Calculations on LiRuGa2 in Fm-3m (grain-boundary-free, perfectly rough surfaces (p = 0), orientationally averaged) with RPBE + a Boltzmann size-effect model (remark: not checked against measurements; its bulk resistivity comes from a calculation that missed its lab check) yield a resistivity at 295 K for a film thickness of 5 nm of 29.2 μΩ·cm, a resistivity at 295 K for a film thickness of 10 nm of 24.8 μΩ·cm, a resistivity at 295 K for a film thickness of 20 nm of 22.6 μΩ·cm and a resistivity at 295 K for a film thickness of 50 nm of 21.4 μΩ·cm.
Calculations on hexagonal pentatitanium trisilicide (grain-boundary-free, perfectly rough surfaces (p = 0), orientationally averaged) with PBEsol + a Boltzmann size-effect model (remark: not checked against measurements; its bulk resistivity comes from a calculation that missed its lab check) yield a resistivity at 295 K for a film thickness of 5 nm of 70.9 μΩ·cm, a resistivity at 295 K for a film thickness of 10 nm of 59.2 μΩ·cm, a resistivity at 295 K for a film thickness of 20 nm of 53.6 μΩ·cm and a resistivity at 295 K for a film thickness of 50 nm of 50.4 μΩ·cm.
Calculations on Nb2B3 in Cmcm ((011) top surface, current along [100], single crystal with fully diffuse surfaces) with r2SCAN + a Boltzmann size-effect model (remark: not checked against measurements; its bulk resistivity comes from a calculation that missed its lab check) yield a resistivity at 295 K for a film thickness of 5 nm of 27.1 μΩ·cm, a resistivity at 295 K for a film thickness of 10 nm of 19.5 μΩ·cm and a resistivity at 295 K for a film thickness of 20 nm of 15.4 μΩ·cm.
With r2SCAN + a Boltzmann size-effect model, we obtain for TiRh3 in Pm-3m ((110) surface orientation, [001] transport direction, no grain boundaries, purely diffuse surface scattering) (remark: not checked against measurements; its bulk resistivity comes from a calculation that missed its lab check) a resistivity at 295 K for a film thickness of 5 nm of 18.5 μΩ·cm, a resistivity at 295 K for a film thickness of 10 nm of 15.3 μΩ·cm and a resistivity at 295 K for a film thickness of 20 nm of 13.6 μΩ·cm.
With r2SCAN+SOC + a Boltzmann size-effect model, we obtain for YRh2Si2 in I4/mmm (grain-boundary-free, perfectly rough surfaces (p = 0), orientationally averaged) (remark: not checked against measurements; its bulk resistivity comes from a calculation that missed its lab check) a resistivity at 295 K for a film thickness of 5 nm of 39.3 μΩ·cm, a resistivity at 295 K for a film thickness of 10 nm of 30.5 μΩ·cm, a resistivity at 295 K for a film thickness of 20 nm of 25.8 μΩ·cm and a resistivity at 295 K for a film thickness of 50 nm of 23.0 μΩ·cm.
Calculations on Li2RhAl in F-43m ((001) surface orientation, [110] transport direction, no grain boundaries, purely diffuse surface scattering) with r2SCAN + a Boltzmann size-effect model (remark: not checked against measurements; its bulk resistivity comes from a calculation that missed its lab check) yield a resistivity at 295 K for a film thickness of 5 nm of 17.8 μΩ·cm, a resistivity at 295 K for a film thickness of 10 nm of 12.8 μΩ·cm and a resistivity at 295 K for a film thickness of 20 nm of 10.0 μΩ·cm.
With PBEsol + a Boltzmann size-effect model, we obtain for hexagonal HfRuP ((10-10) surface orientation, [0001] transport direction, no grain boundaries, purely diffuse surface scattering) (remark: not checked against measurements; its bulk resistivity comes from a calculation that missed its lab check; the lattice has imaginary phonons at 295 K in one or more functionals; the mean free path is too short for Boltzmann transport to be reliable) a resistivity at 295 K for a film thickness of 5 nm of 80.8 μΩ·cm, a resistivity at 295 K for a film thickness of 10 nm of 79.2 μΩ·cm and a resistivity at 295 K for a film thickness of 20 nm of 78.4 μΩ·cm.
With RPBE + a Boltzmann size-effect model, we obtain for zirconium monophosphide in Fm-3m (grain-boundary-free, perfectly rough surfaces (p = 0), orientationally averaged) (remark: not checked against measurements; its bulk resistivity comes from a calculation that missed its lab check) a resistivity at 295 K for a film thickness of 5 nm of 39.0 μΩ·cm, a resistivity at 295 K for a film thickness of 10 nm of 33.9 μΩ·cm, a resistivity at 295 K for a film thickness of 20 nm of 31.5 μΩ·cm and a resistivity at 295 K for a film thickness of 50 nm of 30.2 μΩ·cm.
With r2SCAN + a Boltzmann size-effect model, we obtain for SrAg2Ge2 in I4/mmm (monocrystalline with (100) top facet, current flow in the plane of that facet and normal to [010], zero surface specularity) (remark: not checked against measurements; its bulk resistivity comes from a calculation that missed its lab check) a resistivity at 295 K for a film thickness of 5 nm of 19.1 μΩ·cm, a resistivity at 295 K for a film thickness of 10 nm of 14.5 μΩ·cm and a resistivity at 295 K for a film thickness of 20 nm of 11.9 μΩ·cm.